Relaxed structures from a DFT study of the step Pt(MeCp)Me3 → C9H15Pt* + H* (Pt(MeCp)Me3 dissociates at a C-H bond of the ring's methyl) on Ir(111), with a quarter layer of O in fcc hollows (2×2)

They can include metastable forms, forms that only their symmetry keeps from distorting, and reference structures, such as a clean host or a free molecule. Many lattices were held, and may come from another functional. Learned potentials proposed many of the starting structures, and made any amorphous part.

A slab (9 C, 16 H, 64 Ir, 4 O and 1 Pt atoms), relaxed in r2SCAN+rVV10 with the first 32 atoms held:
94
Lattice="10.8437 0 0 -5.4218 9.3909 0 0 0 24" pbc="T T F"
Ir 0 1.565 4.75
Ir 2.711 1.565 4.75
Ir 5.422 1.565 4.75
Ir 8.133 1.565 4.75
Ir -1.356 3.913 4.75
Ir 1.356 3.913 4.75
Ir 4.066 3.913 4.75
Ir 6.777 3.913 4.75
Ir -2.711 6.261 4.75
Ir 0 6.261 4.75
Ir 2.711 6.261 4.75
Ir 5.422 6.261 4.75
Ir -4.066 8.608 4.75
Ir -1.356 8.608 4.75
Ir 1.356 8.608 4.75
Ir 4.066 8.608 4.75
Ir 1.356 0.783 6.964
Ir 4.066 0.783 6.964
Ir 6.777 0.783 6.964
Ir 9.488 0.783 6.964
Ir 0 3.13 6.964
Ir 2.711 3.13 6.964
Ir 5.422 3.13 6.964
Ir 8.133 3.13 6.964
Ir -1.356 5.478 6.964
Ir 1.356 5.478 6.964
Ir 4.066 5.478 6.964
Ir 6.777 5.478 6.964
Ir -2.711 7.826 6.964
Ir 0 7.826 6.964
Ir 2.711 7.826 6.964
Ir 5.422 7.826 6.964
Ir 5.422 0.002 9.136
Ir -1.349 2.349 9.143
Ir 0.006 4.688 9.145
Ir 2.72 4.684 9.149
Ir 8.128 4.696 9.136
Ir 1.362 7.042 9.146
Ir 2.712 9.388 9.143
Ir 2.712 0.006 9.192
Ir 1.371 2.338 9.204
Ir 4.062 2.344 9.185
Ir 6.774 2.35 9.162
Ir 5.412 4.69 9.157
Ir -1.356 7.042 9.16
Ir 4.07 7.041 9.169
Ir -4.067 7.054 9.169
Ir -5.403 9.387 9.161
Ir -1.376 3.925 11.327
Ir 1.357 8.611 11.326
Ir -0.022 1.612 11.371
Ir 5.493 1.602 11.394
Ir 8.067 1.601 11.399
Ir 1.317 3.912 11.374
Ir 4.059 3.923 11.398
Ir 6.773 3.862 11.4
Ir -2.661 6.287 11.394
Ir -0.047 6.289 11.41
Ir 2.747 6.294 11.406
Ir 5.365 6.292 11.391
Ir -1.33 8.517 11.378
Ir -4.071 8.62 11.438
Ir 4.052 8.556 11.397
Ir 2.59 1.646 11.615
O 4.155 0.716 12.603
O 9.432 0.784 12.648
O 6.782 5.482 12.646
O 1.345 5.502 12.671
H 4.066 3.95 12.99
H -2.89 8.299 13.649
C 2.102 1.866 13.689
C -3.913 8.696 13.683
H 1.598 2.806 13.923
C 1.295 0.71 14.113
H 3.1 1.873 14.132
H 5.8 6.841 14.319
C 5.894 7.916 14.377
C 0.13 0.744 14.894
C 5.042 8.793 15.048
H -0.344 1.644 15.261
H 4.134 8.523 15.57
H 4.155 0.25 15.822
H -2.347 6.655 16.041
Pt -3.709 8.857 16.099
C 3.444 0.423 16.637
H 3.242 1.495 16.723
C -2.911 7.124 16.854
H -3.721 6.46 17.163
H 3.865 0.053 17.572
H -2.246 7.309 17.698
C -4.332 9.234 18.01
H 0.815 0.897 18.067
H 5.647 8.598 18.205
H -3.54 9.016 18.726

A slab (9 C, 16 H, 64 Ir, 4 O and 1 Pt atoms), relaxed in rev-vdW-DF2 with the first 32 atoms held:
94
Lattice="10.8437 0 0 -5.4218 9.3909 0 0 0 24" pbc="T T F"
Ir 0 1.565 4.75
Ir 2.711 1.565 4.75
Ir 5.422 1.565 4.75
Ir 8.133 1.565 4.75
Ir -1.356 3.913 4.75
Ir 1.356 3.913 4.75
Ir 4.066 3.913 4.75
Ir 6.777 3.913 4.75
Ir -2.711 6.261 4.75
Ir 0 6.261 4.75
Ir 2.711 6.261 4.75
Ir 5.422 6.261 4.75
Ir -4.066 8.608 4.75
Ir -1.356 8.608 4.75
Ir 1.356 8.608 4.75
Ir 4.066 8.608 4.75
Ir 1.356 0.783 6.964
Ir 4.066 0.783 6.964
Ir 6.777 0.783 6.964
Ir 9.488 0.783 6.964
Ir 0 3.13 6.964
Ir 2.711 3.13 6.964
Ir 5.422 3.13 6.964
Ir 8.133 3.13 6.964
Ir -1.356 5.478 6.964
Ir 1.356 5.478 6.964
Ir 4.066 5.478 6.964
Ir 6.777 5.478 6.964
Ir -2.711 7.826 6.964
Ir 0 7.826 6.964
Ir 2.711 7.826 6.964
Ir 5.422 7.826 6.964
Ir 2.711 0.007 9.206
Ir 5.42 0.003 9.151
Ir -1.351 2.349 9.159
Ir 1.372 2.338 9.227
Ir 4.061 2.345 9.199
Ir 6.774 2.35 9.187
Ir 0.005 4.69 9.162
Ir 2.718 4.686 9.165
Ir 5.412 4.691 9.173
Ir 8.127 4.697 9.152
Ir -1.356 7.042 9.186
Ir 1.36 7.042 9.163
Ir 4.07 7.041 9.194
Ir -4.067 7.055 9.184
Ir -5.407 9.388 9.176
Ir 2.712 9.389 9.16
Ir -0.023 1.604 11.394
Ir 5.477 1.592 11.416
Ir 8.075 1.596 11.423
Ir -1.374 3.924 11.354
Ir 1.322 3.917 11.396
Ir 4.059 3.924 11.422
Ir 6.773 3.872 11.421
Ir -2.672 6.283 11.416
Ir -0.04 6.286 11.434
Ir 2.738 6.29 11.427
Ir 5.378 6.285 11.412
Ir -1.332 8.537 11.401
Ir 1.356 8.611 11.353
Ir 4.051 8.567 11.418
Ir -4.074 8.621 11.465
Ir 2.607 1.636 11.649
O 4.166 0.711 12.684
O 9.432 0.785 12.707
O 1.344 5.501 12.729
O 6.784 5.478 12.709
H 4.07 3.956 13.03
C 2.09 1.873 13.725
H -2.89 8.291 13.679
C -3.921 8.693 13.721
H 1.572 2.818 13.945
C 1.286 0.71 14.153
H 3.092 1.897 14.181
H 5.792 6.824 14.363
C 5.886 7.908 14.421
C 0.117 0.744 14.94
C 5.031 8.788 15.098
H -0.359 1.651 15.313
H 4.117 8.515 15.626
H 4.169 0.235 15.848
H -2.346 6.635 16.085
Pt -3.713 8.853 16.141
C 3.46 0.414 16.674
H 3.263 1.494 16.762
C -2.916 7.107 16.903
H 7.109 6.441 17.212
H 3.886 0.037 17.614
H -2.248 7.294 17.756
H 0.829 0.915 18.123
C -4.322 9.243 18.069
H 5.649 8.607 18.273
H -3.52 9.022 18.785

A slab (9 C, 16 H, 64 Ir, 4 O and 1 Pt atoms), relaxed in PBEsol with the first 32 atoms held:
94
Lattice="10.8437 0 0 -5.4218 9.3909 0 0 0 24" pbc="T T F"
Ir 0 1.565 4.75
Ir 2.711 1.565 4.75
Ir 5.422 1.565 4.75
Ir 8.133 1.565 4.75
Ir -1.356 3.913 4.75
Ir 1.356 3.913 4.75
Ir 4.066 3.913 4.75
Ir 6.777 3.913 4.75
Ir -2.711 6.261 4.75
Ir 0 6.261 4.75
Ir 2.711 6.261 4.75
Ir 5.422 6.261 4.75
Ir -4.066 8.608 4.75
Ir -1.356 8.608 4.75
Ir 1.356 8.608 4.75
Ir 4.066 8.608 4.75
Ir 1.356 0.783 6.964
Ir 4.066 0.783 6.964
Ir 6.777 0.783 6.964
Ir 9.488 0.783 6.964
Ir 0 3.13 6.964
Ir 2.711 3.13 6.964
Ir 5.422 3.13 6.964
Ir 8.133 3.13 6.964
Ir -1.356 5.478 6.964
Ir 1.356 5.478 6.964
Ir 4.066 5.478 6.964
Ir 6.777 5.478 6.964
Ir -2.711 7.826 6.964
Ir 0 7.826 6.964
Ir 2.711 7.826 6.964
Ir 5.422 7.826 6.964
Ir 5.421 0.003 9.126
Ir -1.35 2.349 9.131
Ir 0.005 4.689 9.133
Ir 2.718 4.685 9.138
Ir 5.411 4.691 9.144
Ir 8.127 4.696 9.125
Ir -1.356 7.042 9.15
Ir 1.361 7.042 9.133
Ir 2.711 9.388 9.131
Ir 2.711 0.007 9.18
Ir 1.371 2.338 9.192
Ir 4.06 2.344 9.172
Ir 6.775 2.349 9.15
Ir 4.07 7.041 9.159
Ir -4.067 7.055 9.156
Ir -5.404 9.386 9.15
Ir -0.024 1.605 11.345
Ir -1.373 3.922 11.3
Ir 1.32 3.915 11.347
Ir 1.357 8.61 11.301
Ir 5.491 1.598 11.363
Ir 8.078 1.596 11.365
Ir 4.061 3.922 11.36
Ir 6.775 3.867 11.366
Ir -2.666 6.281 11.363
Ir -0.038 6.283 11.374
Ir 2.74 6.292 11.371
Ir 5.374 6.286 11.361
Ir -1.329 8.521 11.352
Ir -4.071 8.616 11.412
Ir 4.05 8.563 11.365
Ir 2.6 1.638 11.568
O 4.159 0.719 12.578
O 9.434 0.783 12.627
O 1.345 5.502 12.646
O 6.785 5.476 12.624
H 4.066 3.943 12.959
C 2.098 1.864 13.632
H -2.888 8.298 13.585
C -3.922 8.699 13.648
H 1.594 2.817 13.859
C 1.292 0.713 14.074
H 3.105 1.877 14.082
H 5.806 6.831 14.299
C 5.9 7.917 14.36
C 0.132 0.751 14.875
C 5.048 8.798 15.043
H -0.339 1.66 15.252
H 4.14 8.524 15.581
H 4.139 0.271 15.812
H -2.373 6.659 16.051
Pt -3.734 8.872 16.05
C 3.407 0.433 16.622
H 3.207 1.513 16.723
C -2.944 7.16 16.852
H 7.084 6.498 17.186
H 3.821 0.047 17.568
H -2.273 7.37 17.699
H 0.796 0.929 18.021
C -4.347 9.256 17.962
H 5.627 8.614 18.169
H -3.544 9.039 18.682
